Calculated properties

YFe₄As₂ (P4₂/mnm), (100) facet, 10.7 Å film by HSE → DOS within ~0.2 eV of E_F 0.264 states/eV per atom, spin polarization around the Fermi energy -25.14 %, largest on-site spin moment 2.975 μB
LaAg₂Al₂ (P4/nmm), (100) facet, 11.0 Å film by r²SCAN → DOS within ~0.2 eV of E_F 0.666 states/eV per atom
BaAg₅Ga₂ (Immm) by r²SCAN → DOS within ~0.2 eV of E_F 0.423 states/eV per atom
ScZnSn (Pnma), (010) facet, 8.6 Å film by r2SCAN+SOC → DOS within ~0.2 eV of E_F 0.577 states/eV per atom
SrGaN (P4/nmm) by vdW-DF2 → DOS within ~0.2 eV of E_F 0.166 states/eV per atom
ScAuIn (P-6m2), (11-20) surface, 11.6 Å film by HISS → DOS within ~0.2 eV of E_F 0.464 states/eV per atom
Ca₅Au₂ (C2/c), (001) facet, 11.4 Å film by GGA-PBEsol → DOS within ~0.2 eV of E_F 0.795 states/eV per atom
Ta5W4Pt (P4/mmm) by SG4 → DOS within ~0.2 eV of E_F 0.709 states/eV per atom